First-principles data

| compound | space group | case | functional | remark | result |
|---|---|---|---|---|---|
| TiHfCN | R3m | neutral point defect V(C), 28 atoms per supercell, pure elements as reference | PET-MAD-S 1.6 (machine-learned potential) | - | formation energy 1.99 eV |
| CsRbH2 | P4/mmm | - | PBEsol | - | density 3.192 g/cm³; mean distance to the nearest neighbour 3.058 Å; mean distance from Cs to its 6 nearest neighbours 3.060 Å; mean distance from Rb to its 6 nearest neighbours 3.060 Å |
| Nb2C | P-3m1 | - | PBE | - | volume 14.1 Å³ per atom |
| HfNCl | R-3m | neutral point defect Li(i), +1.6% biaxial strain in the (0001) plane of the ordered structure, 24-atom supercell, referenced to the pure elements | PBE+D3(BJ) | - | formation energy -0.87 eV |
| Mg6Sb3As | R-3m | - | PBEsol | - | volume 27.3 Å³ per atom |
| MgTe(10-10) surface | P6_3mc | t_film = 11.8 Å | PBEsol | - | electron affinity 3.78 eV |
| TaRhCo2 | P4/mmm | neutral point defect V(Rh), supercell of 32 atoms | AM05 | - | density of states within about 0.4 eV of the Fermi level 1.006 states/eV per atom |
| SnGe3 | R3m | - | PET-OMat-S (machine-learned potential) | - | volume 27.1 Å³ per atom |
| YSc5N6 | P2/m | - | r²SCAN | - | formation energy -2.15 eV per atom |
| In2HfSiO7 | Cm | - | vdW-DF2 | - | formation energy -2.51 eV per atom |
| NaAsF6(001) surface | Fm-3m | t_film = 8.1 Å | LDA | - | ionization potential 10.17 eV |
| Mg2AsH | P4/mmm | neutral point defect V(As), 32 atoms per supercell, pure elements as reference | PBE | doubtful: it includes the strain energy of another functional's geometry | formation energy 3.31 eV |
| VReSi4(100) surface | C2/m | t_film = 11.6 Å | PBE | - | work function 4.49 eV |
| CoIr2Si6 | Immm | - | LDA | - | density of states within about 0.4 eV of the Fermi level 0.369 states/eV per atom |
| PdF4(100) surface | I4_1md | t_film = 6.6 Å | PBEsol | - | electron affinity 8.74 eV |
| Mo3InSe3 | P6_3/m | point defect Ga(In), 1 in every 4 substituted | PBEsol | doubtful: it includes the strain energy of another functional's geometry | substitution energy 0.32 eV |